Calculated properties

Formula  Symmetry  System  Theory  Remark  Work function [eV]  lab value
SrAu2  P6/mmm  (11-20) surface, 9.6 Å film  GGA-PBE  -  3.5  -
TiIrO4  Cmmm, orthorhombic  (010)-oriented surface, slab thickness = 6.4 Å  r²SCAN  -  6.2  -
BaCo2As2  I4/mmm, tetragonal  (101)-oriented surface, slab thickness = 3.7 Å  r²SCAN  doubtful  4.1  -
Hf4N3  I4/mmm, tetragonal  (100)-oriented surface, slab thickness = 11.3 Å  GGA-PBE  -  2.9  -
rutile VO2  P42/mnm  (100) surface, 11.5 Å film  GGA-PBE  -  5.8  VO2 (P21/c): work function 4.81 eV
Sr2AgO4  I4/mmm, tetragonal  (001)-oriented surface, slab thickness = 6.2 Å  GGA-PBE  -  4.1  -
4H-Ag  -  (0001)-oriented surface, slab thickness = 7.0 Å  GGA-PBEsol  doubtful: the k-mesh, or the interpolation on it, may be too coarse  4.6  Ag (Fm-3m): work function 4.6 eV (approximate)
PdHg  -  (110) slab, roughly 11 Å in thickness, outermost Hg sites occupied by Zn  LDA  -  4.6  -
Ti2PBr  P-6m2, hexagonal  (11-20)-oriented surface, slab thickness = 10.1 Å  GGA-PBE  -  3.6  -
TaVN2  Imm2, orthorhombic  (100)-oriented surface, slab thickness = 5.8 Å  GGA-PBEsol  -  3.9  -
AuCu3-type ScIn3  -  (111)-oriented surface, slab thickness = 10.3 Å  GGA-PBEsol  -  4.1  -
Mg3Au  P-3c1  (0001) surface, 12.9 Å film  GGA-PBE  -  3.3  -
C54 TiSi2  Fddd, orthorhombic  (100)-oriented surface, slab thickness = 3.6 Å  GGA-PBE  -  3.9  TiSi2 (Fddd): work function 3.95 eV
LaY  P-6m2  (11-20) surface, 8.9 Å film  vdW-DF-C09  -  2.2  -
HfTiGeSi3  C2, monoclinic  (100)-oriented surface, slab thickness = 4.3 Å  LDA  -  4.3  -
TaNbSe8  P422  (100) surface, 5.9 Å film  r²SCAN  -  4.4  -